Calculations on ordered AlP0.5As0.5 (space group Cm) with PET-OMat-S+D3(BJ) (machine-learned potential) yield a volume of 21.5 Å3/atom.

Calculations on ordered Ga0.2Al0.8As (space group R3m) with DFT (PBE) yield a volume of 23.6 Å3/atom.

Calculations on CdSnP2 chalcopyrite with RPBE yield a volume of 27.0 Å3/atom.

With PBE+D4, we obtain for AuCu2AsSe2S2 (space group Cmm2) a volume of 21.1 Å3/atom.

Calculations on RuCo2NiSi8 (space group Pmmm) with PET-OMat-S (machine-learned potential) yield a volume of 13.6 Å3/atom.

With MACE-MPA-0+D3(BJ) (machine-learned potential), we obtain for ordered GaAs0.5Sb0.5 (space group Pmc21) a volume of 25.7 Å3/atom.

Calculations on ordered Ta0.5Nb0.5P2 (space group Cm) with DFT (PBEsol) yield a volume of 15.6 Å3/atom.

Calculations on InAlCTe (space group R3m) with DFT (PBEsol) yield a volume of 20.2 Å3/atom.